{"formula": "CH3CH(CH3)OH adsorbed on Mo(110) already carrying 10.7 O adatoms per square nanometre", "case": "A = 1.12 nm²", "xc": "r2SCAN+rVV10//rev-vdW-DF2", "remark": "the same calculation in rev-vdW-DF2 missed its lab check on clean surfaces; the layer has a lower arrangement that the search missed", "energy of adsorption (negative = exothermic) [eV]": -1.52}
{"formula": "InMe3 adsorbed on GaAs(100)-(2×2), ending in As dimers with one H each", "case": "adsorbed without dissociation, 0.78/nm²", "xc": "r2SCAN+rVV10", "remark": "not checked against measurements; at best metastable, as a reacted form is lower in r2SCAN+rVV10", "adsorption energy, defined as E(adsorbate/surface) − E(surface) − E(free adsorbate) [eV]": -0.87}
{"formula": "Co(CO)3(NO)* on Si-terminated CoSi2(111) precovered by CH3* at 5.4 nm⁻²", "case": "A = 1.12 nm²", "xc": "RPBE//rev-vdW-DF2", "remark": "the same calculation in rev-vdW-DF2 missed its lab check on clean surfaces; the surface itself rearranges", "energy of adsorption (negative = exothermic) [eV]": 0.68}
{"formula": "Cl2 on fluorinated bixbyite Y2O3(111) (3.1 bridging F/nm²)", "case": "adsorbed without dissociation, 0.52/nm²", "xc": "RPBE-D3//r2SCAN+rVV10", "remark": "not checked against measurements; partly dissociated, with a bond stretched by over 18%; at best metastable, as a reacted form is lower in r2SCAN+rVV10", "adsorption energy, defined as E(adsorbate/surface) − E(surface) − E(free adsorbate) [eV]": -0.50}
{"formula": "MoO2Cl2 adsorbed on GaN(0001), with three Cl for every four top Ga atoms", "case": "coverage 0.95 per nm², intact", "xc": "HSE06-D3//r2SCAN+rVV10", "remark": "not checked against measurements; distant slab atoms move, so it may depend on the cell's size; the slab has an unscreened polarization field", "adsorption energy, defined as E(adsorbate/surface) − E(surface) − E(free adsorbate) [eV]": -0.85}
{"formula": "Si2H6 adsorbed on fluorinated bixbyite In2O3(111), with 3.4 bridging F per nm²", "case": "coverage 0.56 per nm², intact", "xc": "ωB97M-V//r2SCAN+rVV10", "remark": "not checked against measurements; at best metastable, as a reacted form is lower in r2SCAN+rVV10; a bond of the surface opens", "adsorption energy, defined as E(adsorbate/surface) − E(surface) − E(free adsorbate) [eV]": -0.65}
{"formula": "ScBr3 adsorbed on Al/Sc-terminated Al3Sc(111) precovered with 3.4 CH3CH(CH2)CH3 per nm²", "case": "1.16 nm² cell", "xc": "optB88-vdW//rev-vdW-DF2", "remark": "the same calculation in rev-vdW-DF2 missed its lab check on clean surfaces; the layer rearranges into a higher form than its reference, and a lower one may exist", "energy of adsorption (negative = exothermic) [eV]": -1.57, "ΔE_ads relative to the clean surface (positive = weaker adsorption) [eV]": 1.72}
{"formula": "EtCOOH adsorbed on bare monoclinic HfO2(-111)", "case": "adsorbed without dissociation, 0.76/nm²", "xc": "ωB97M-V//r2SCAN+rVV10", "remark": "at best metastable, as a reacted form is lower in r2SCAN+rVV10; a bond of the surface opens", "adsorption energy, defined as E(adsorbate/surface) − E(surface) − E(free adsorbate) [eV]": -2.04}
{"formula": "ZnEt2 adsorbed on AlN(0001), with OH on three in four of the top Al atoms and H2O on the rest", "case": "adsorbed without dissociation, 1.00/nm²", "xc": "RPBE-D3//r2SCAN+rVV10", "remark": "not checked against measurements; the slab has an unscreened polarization field; the surface is metastable, as it has a lower form", "adsorption energy, defined as E(adsorbate/surface) − E(surface) − E(free adsorbate) [eV]": -0.54}
{"formula": "O3 on fluorinated α-Al2O3(1-102) (8.2 terminal and 8.2 bridging F per nm²)", "case": "adsorbed without dissociation, 0.82/nm²", "xc": "RPBE-D3//r2SCAN+rVV10", "remark": "not checked against measurements; the surface is metastable, as it has a lower form; a bond of the surface opens", "adsorption energy, defined as E(adsorbate/surface) − E(surface) − E(free adsorbate) [eV]": -0.61}
{"formula": "octafluorocyclobutane adsorbed on hydroxylated wurtzite ZnO(0001), with 5.6 bridging OH per nm²", "case": "adsorbed without dissociation, 0.92/nm²", "xc": "rev-vdW-DF2//r2SCAN+rVV10", "remark": "not checked against measurements; the slab has an unscreened polarization field", "adsorption energy, defined as E(adsorbate/surface) − E(surface) − E(free adsorbate) [eV]": -0.32}
{"formula": "TMIn adsorbed on the clean Au(111) surface", "case": "adsorbed without dissociation, 0.86/nm²", "xc": "vdW-DF2", "remark": "the same calculation in r2SCAN+rVV10 missed its lab check; the real surface's reconstruction is left out; at best metastable, as a reacted form is lower in r2SCAN+rVV10", "adsorption energy, defined as E(adsorbate/surface) − E(surface) − E(free adsorbate) [eV]": -0.59}
{"formula": "SiH3CH3 adsorbed on (111)-oriented NiSi with Ni/Si termination after predeposition of 2.6 Si atoms/nm²", "case": "A = 1.16 nm²", "xc": "rev-vdW-DF2", "remark": "this method missed its lab check on clean surfaces", "energy of adsorption (negative = exothermic) [eV]": -0.31, "ΔE_ads relative to the clean surface (positive = weaker adsorption) [eV]": 0.06}
{"formula": "Ti(CH3)Cl3(ads) on Al3Ti(110) with Al termination", "xc": "rev-vdW-DF2", "remark": "this method missed its lab check", "energy of adsorption (negative = exothermic) [eV]": -2.25, "formation energy relative to Ti(s), CH4(g), HCl(g) and H2(g) [eV]": -5.18}
{"formula": "EtOH adsorbed on diamond(111), with one H on each top C atom", "case": "adsorbed without dissociation, 1.14/nm²", "xc": "rev-vdW-DF2//r2SCAN+rVV10", "remark": "not checked against measurements", "adsorption energy, defined as E(adsorbate/surface) − E(surface) − E(free adsorbate) [eV]": -0.21}
{"formula": "RuCp2 adsorbed on Al-terminated RuAl(100) precovered with 2.5 (Cp) per nm²", "case": "A = 1.61 nm²", "xc": "rev-vdW-DF2", "remark": "this method missed its lab check on clean surfaces", "energy of adsorption (negative = exothermic) [eV]": -0.64, "ΔE_ads relative to the clean surface (positive = weaker adsorption) [eV]": -0.10}
{"formula": "Zr(NMe2)4 (TDMAZ) adsorbed on the pristine Ti(0001) surface", "case": "adsorbed without dissociation, 0.84/nm²", "xc": "vdW-DF2", "remark": "the same calculation in r2SCAN+rVV10 missed its lab check; may include a change of the slab's magnetic state; at best metastable, as a reacted form is lower in r2SCAN+rVV10", "adsorption energy, defined as E(adsorbate/surface) − E(surface) − E(free adsorbate) [eV]": -2.54}
{"formula": "atomic N adsorbed on amorphous Si3N4 with 4.3 F and 4.3 NH per nm²", "case": "adsorbate density 0.86 nm^-2", "xc": "HSE06-D3//r2SCAN+rVV10", "remark": "not checked against measurements; one small patch, and a learned potential made the glass; the surface is metastable, as it has a lower form; a bond of the surface opens", "adsorption energy, defined as E(adsorbate/surface) − E(surface) − E(free adsorbate) [eV]": -2.94, "E_ads (vs. ½ N2) [eV]": 1.96}
{"formula": "Ni(dmap)2 adsorbed on Al/Ni-terminated NiAl(110) precovered with 4.9 C2H5 per nm²", "case": "1.64 nm² cell, dmap: 1-dimethylamino-2-propoxide", "xc": "r2SCAN+rVV10//rev-vdW-DF2", "remark": "the same calculation in rev-vdW-DF2 missed its lab check on clean surfaces", "energy of adsorption (negative = exothermic) [eV]": -0.82}
{"formula": "TiCpCl3 adsorbed on Si-terminated C54-TiSi2(111) precovered with 5.1 I per nm²", "case": "A = 1.36 nm²", "xc": "r2SCAN+rVV10//rev-vdW-DF2", "remark": "the same calculation in rev-vdW-DF2 missed its lab check on clean surfaces", "energy of adsorption (negative = exothermic) [eV]": -0.62, "ΔE_ads relative to the clean surface (positive = weaker adsorption) [eV]": -0.03}
{"formula": "H2O* on Ir(211) with C5H5 preadsorbed at 1.6 nm⁻²", "case": "A = 1.82 nm²", "xc": "RPBE//rev-vdW-DF2", "remark": "the same calculation in rev-vdW-DF2 missed its lab check on clean surfaces", "energy of adsorption (negative = exothermic) [eV]": -0.17}
{"formula": "AlCl2I on the (101) face of Al/Cu-terminated θ-CuAl2", "xc": "RPBE//rev-vdW-DF2", "remark": "the same calculation in rev-vdW-DF2 missed its lab check", "energy of adsorption (negative = exothermic) [eV]": -0.83, "formation energy relative to Al(s), HCl(g), HI(g) and H2(g) [eV]": -3.64}
{"formula": "Ru(acac)2(CO)2 adsorbed on Ru(10-15) precovered with 8.9 H per nm²", "case": "1.69 nm² cell, acac: acetylacetonate", "xc": "rev-vdW-DF2", "remark": "this method missed its lab check on clean surfaces", "energy of adsorption (negative = exothermic) [eV]": -2.57}
{"formula": "WOCl4* on Si-terminated tetragonal WSi2(112) with I* preadsorbed at 5.6 nm⁻²", "case": "A = 1.24 nm²", "xc": "rev-vdW-DF2", "remark": "this method missed its lab check on clean surfaces; the surface itself rearranges; the layer rearranges into a higher form than its reference, and a lower one may exist; the layer has a lower arrangement that the search missed; may include a further rebuilding of the surface", "energy of adsorption (negative = exothermic) [eV]": -0.72}
{"formula": "NiCl2/NiSi2(111) (Si-terminated, Si precoverage 15.6 nm⁻²)", "case": "A = 1.15 nm²", "xc": "optB88-vdW//rev-vdW-DF2", "remark": "the same calculation in rev-vdW-DF2 missed its lab check on clean surfaces; an adsorbed state may be short-lived; it may split as it lands", "energy of adsorption (negative = exothermic) [eV]": -3.08, "ΔE_ads relative to the clean surface (positive = weaker adsorption) [eV]": 0.10}
{"formula": "B2H6 over fluorinated rutile TiO2(110) bearing F at 5.2 nm⁻² in terminal and 5.2 nm⁻² in bridging sites", "case": "adsorbed without dissociation, 0.87/nm²", "xc": "ωB97M-V//r2SCAN+rVV10", "remark": "not checked against measurements; depends on the slab's thickness; the surface is metastable, as it has a lower form; at best metastable, as a reacted form is lower in r2SCAN+rVV10", "adsorption energy, defined as E(adsorbate/surface) − E(surface) − E(free adsorbate) [eV]": -0.23}
{"formula": "Al(CH3)F2 adsorbed on Rh(100)", "xc": "optB88-vdW//rev-vdW-DF2", "remark": "the same calculation in rev-vdW-DF2 missed its lab check; some starts fell apart, so it may be short-lived", "energy of adsorption (negative = exothermic) [eV]": -1.31, "formation energy relative to Al(s), CH4(g), HF(g) and H2(g) [eV]": -3.66}
{"formula": "MeOH adsorbed on Ge(111), with one H on each top Ge atom", "case": "coverage 0.80 per nm², intact", "xc": "HSE06-D3//r2SCAN+rVV10", "remark": "not checked against measurements", "adsorption energy, defined as E(adsorbate/surface) − E(surface) − E(free adsorbate) [eV]": -0.21}
{"formula": "dimethylamine on bare IrO2 (110)", "case": "adsorbed without dissociation, 0.83/nm²", "xc": "r2SCAN+rVV10", "remark": "this method missed its lab check; the thin slab distorts", "adsorption energy, defined as E(adsorbate/surface) − E(surface) − E(free adsorbate) [eV]": -3.15}
{"formula": "BCl3 on unpassivated GaSb(110)", "case": "adsorbed without dissociation, 0.63/nm²", "xc": "RPBE-D3//r2SCAN+rVV10", "remark": "the same calculation in r2SCAN+rVV10 missed its lab check", "adsorption energy, defined as E(adsorbate/surface) − E(surface) − E(free adsorbate) [eV]": -0.64}
{"formula": "SiH2Cl2* on Mo3Si(110) (Si-terminated) with 8.9 Cl per nm² pre-adsorbed", "case": "A = 1.35 nm²", "xc": "RPBE//rev-vdW-DF2", "remark": "the same calculation in rev-vdW-DF2 missed its lab check on clean surfaces; it may split as it lands", "energy of adsorption (negative = exothermic) [eV]": 0.11}
{"formula": "SiH3N(CH3)2 adsorbed on Ru/Si-terminated CsCl-type RuSi(110) precovered with 4.1 N(CH3)2 per nm²", "case": "A = 0.97 nm²", "xc": "rev-vdW-DF2", "remark": "this method missed its lab check on clean surfaces; the surface itself rearranges; the layer rearranges into a higher form than its reference, and a lower one may exist; a pose with a barely broken bond is lower; an adsorbed state may be short-lived", "energy of adsorption (negative = exothermic) [eV]": -0.88}